Computed values

Calculations on SnGaInHgP4 [I-4] with r²SCAN yield an electronic permittivity by r2SCAN of 11.51.

Calculations on SnAl23B8N32 [P1] with r²SCAN yield an electronic permittivity by r2SCAN of 4.66.

Calculations on Nb4O11 [P1] with r²SCAN yield an electronic permittivity by r2SCAN of 5.82.

Calculations on Mg2SiO4 [Fd-3m] with r²SCAN yield an electronic permittivity by r2SCAN of 2.90.

With r²SCAN, we obtain for YLiS2 [R-3m] an electronic permittivity by r2SCAN of 5.36.

Calculations on Li2Mg5Ga4Te12 [I-4] with r²SCAN yield an electronic permittivity by r2SCAN of 6.28.

With r²SCAN, we obtain for Ba2Cu2ThSe5 [C2/m] an electronic permittivity by r2SCAN of 6.87.

With r²SCAN, we obtain for Sr3WO6 [P21/c] an electronic permittivity by r2SCAN of 3.91.

With r²SCAN, we obtain for CdLi2GeO4 [I-42m] an electronic permittivity by r2SCAN of 3.39.

With r²SCAN, we obtain for Mg3Si2Te6 [P-31c] an electronic permittivity by r2SCAN of 7.77.

With r²SCAN, we obtain for Cs2Rb2PdTe2Cl2 [Cmmm] an electronic permittivity by r2SCAN of 4.71.

Calculations on GeOsSe [Pmn21] with r²SCAN yield an electronic permittivity by r2SCAN of 17.34.

With r²SCAN, we obtain for Mg5Ca3S8 [R-3m] an electronic permittivity by r2SCAN of 4.87.

Calculations on sulfur hexafluoride (SF6) [P-3m1] with r²SCAN yield an electronic permittivity by r2SCAN of 1.87.

With r²SCAN, we obtain for Hg5Cd5Se4S6 [P2] an electronic permittivity by r2SCAN of 8.28.

With r²SCAN, we obtain for Cd2GeSiP4 [I-4] an electronic permittivity by r2SCAN of 10.16.

With r²SCAN, we obtain for ordered Ga0.5Al0.5Sb [I-42d] an electronic permittivity by r2SCAN of 12.18.

With r²SCAN, we obtain for TaSrCs2O4F [Cmcm] an electronic permittivity by r2SCAN of 2.81.

With r²SCAN, we obtain for La13Cs11N2Se3S20 [Pm] an electronic permittivity by r2SCAN of 4.75.

Calculations on SnCa4Se2S3 [P4/nmm] with r²SCAN yield an electronic permittivity by r2SCAN of 11.06.

With r²SCAN, we obtain for ordered Mg0.5Zn0.5S [I-42d] an electronic permittivity by r2SCAN of 4.50.

Calculations on GaAl2N3 [Cmc21] with r²SCAN yield an electronic permittivity by r2SCAN of 4.57.

With r²SCAN, we obtain for RbAc6P5Te2 [R-3m] an electronic permittivity by r2SCAN of 9.23.

With r²SCAN, we obtain for ε-Bi2O3 [Pccn] an electronic permittivity by r2SCAN of 5.13.

Calculations on calcite-type ScBO3 [R-3c] with r²SCAN yield an electronic permittivity by r2SCAN of 3.63.

With r²SCAN, we obtain for AlInMgSiO6 [P21] an electronic permittivity by r2SCAN of 3.52.

Calculations on YAg3Te3 [R-3] with r²SCAN yield an electronic permittivity by r2SCAN of 10.09.

Calculations on Sr3PbSe4 [Cmcm] with r²SCAN yield an electronic permittivity by r2SCAN of 7.29.

With r²SCAN, we obtain for Rb2Ti(IO3)6 [R-3] an electronic permittivity by r2SCAN of 4.08.

With r²SCAN, we obtain for ZnYKTe3 [Cmcm] an electronic permittivity by r2SCAN of 6.37.

With r²SCAN, we obtain for ReTaZnON3 [P-4m2] an electronic permittivity by r2SCAN of 9.91.

With r²SCAN, we obtain for Al2TeO6 [Pbcn] an electronic permittivity by r2SCAN of 3.59.